Simulation summary

We ran r²SCAN+rVV10 on lithium aluminate (100) covered by AgMg (110) (remark: this method failed a lab check: a work of adhesion's change between two substrates) and found that its ideal work of separation is 0.74 J m⁻², its W_adh (upper limit 2 × metal surface energy) is 0.74 J m⁻² and its wetting angle θ is 109 °.
We ran r²SCAN+rVV10 on Ia-3 In2O3(100) on Fm-3m KF(100) and found that its ideal work of separation is 0.65 J m⁻² and its interface dipole barrier is 1.57 eV.
We ran r²SCAN+rVV10 on Sr2HgI4 (space group R-3m) and found that its EFG tensor eigenvalue V_zz for Hg is -1.06 ×10²¹ V/m² and its quadrupole asymmetry parameter for mercury is 0.00.
We ran r2SCAN meta-GGA on Gd2W4O15 (space group P21/c) (at 300 K) and found that its phonon frequency below which 90% of the heat is carried for a grain size of 100 nm is 161 cm-1.